Within PBEsol, Al2Ag2Se2TeS (P1, No. 1) (at 6 gigapascals) is found to have a frequency of the lowest Γ-point optical mode (negative values denote imaginary frequencies) of 14.13 cm^-1, a mean clamped-ion dielectric constant of 8.116 and a n_∞ (orientational average) of 2.849.

Bi4Se4Br3Cl (Cm, No. 8) was studied in r2SCAN+D3(BJ), where its frequency of the lowest Γ-point optical mode (negative values denote imaginary frequencies) equals 18.28 cm^-1.

Within rVV10, SnZrSe4 (C2/m, No. 12) (constrained to the ZrTiSe4 lattice) is found to have a frequency of the lowest Γ-point optical mode (negative values denote imaginary frequencies) of 29.15 cm^-1.

CdZn3Cu2Ru2 (Fmmm, No. 69) was studied in SevenNet-0 (machine-learned potential), where its frequency of the lowest Γ-point optical mode (negative values denote imaginary frequencies) equals 38.37 cm^-1.

MoPt4 (I4/m) (+1% biaxial strain in the (001) plane) was studied in PBEsol, where its frequency of the lowest Γ-point optical mode (negative values denote imaginary frequencies) equals 114.8 cm^-1.

Within PBEsol, Al5As3Se3 (Pmm2, No. 25) is found to have a frequency of the lowest Γ-point optical mode (negative values denote imaginary frequencies) of 45.40 cm^-1.

Within PBEsol, Cu2BaGeS4 (P3_121, No. 152) ((0001) plane strained biaxially by +1.6%, remaining dimensions unchanged) is found to have a frequency of the lowest Γ-point optical mode (negative values denote imaginary frequencies) of 46.60 cm^-1.

Within PET-OMat-S (machine-learned potential), NiIrGeSi (Pmn2_1, No. 31) is found to have a frequency of the lowest Γ-point optical mode (negative values denote imaginary frequencies) of 82.84 cm^-1.

GaIn3As3Sb (R3m, No. 160) was studied in PBEsol, where its frequency of the lowest Γ-point optical mode (negative values denote imaginary frequencies) equals 33.00 cm^-1.

Ag2PdTi (Pmmn, No. 59) was studied in EAM (force field), where its frequency of the lowest Γ-point optical mode (negative values denote imaginary frequencies) equals 68.26 cm^-1.

Hf2Mn3Ga (R-3m) (+0.5% biaxial strain in the (0001) plane) was studied in PBEsol, where its frequency of the lowest Γ-point optical mode (negative values denote imaginary frequencies) equals 105.8 cm^-1.

Ti2IrSi5 (C222) was studied in PBEsol, where its frequency of the lowest Γ-point optical mode (negative values denote imaginary frequencies) equals 115.5 cm^-1, its λ_ep equals 0.913 and its mean free path l_e of conduction electrons at room temperature equals 2.461 nm.

Ti4FeNi (P4/mmm) was studied in HSE12, where its frequency of the lowest Γ-point optical mode (negative values denote imaginary frequencies) equals 110.3 cm^-1.

Cu4HfMg (F-43m, No. 216) was studied in PBEsol, where its frequency of the lowest Γ-point optical mode (negative values denote imaginary frequencies) equals 112.8 cm^-1.

AlCu2Nb3 (P4/mmm, No. 123) was studied in PBEsol, where its frequency of the lowest Γ-point optical mode (negative values denote imaginary frequencies) equals 96.34 cm^-1, its ρ_ab (phonon-limited, 300 K) equals 13.16 μΩ-cm, its 300 K lattice-scattering resistivity along c equals 73.42 μΩ-cm, its λ_ep equals 0.434 and its mean free path l_e of conduction electrons at room temperature equals 6.143 nm.

CdIrSr2 (Cm, No. 8) was studied in PBEsol, where its frequency of the lowest Γ-point optical mode (negative values denote imaginary frequencies) equals 78.81 cm^-1.